With RPBE ΔSCF on r2SCAN+rVV10 geometries, we obtain for a surface Mo atom (bonded to O and 10 Mo, and to O of the adsorbate; 1.2 Å below the adsorbate-free surface's top heavy atom; one of 2 alike) beside reacted MeSO3H (split into CH3O3S (on Mo) and H (on O)) on O(2×1)/Mo(110) with threefold-hollow adsorption at θ_O = 0.5 (coverage = 0.89/nm2) (remark: its lab check passed, but had no case like this; other products may be lower) a core-level Mo 3d5/2 binding energy (from the Fermi level, calibrated to one measured line) of 228.02 eV and a core-level Mo 3d5/2 binding-energy shift (relative to the substrate's own line) of 0.13 eV.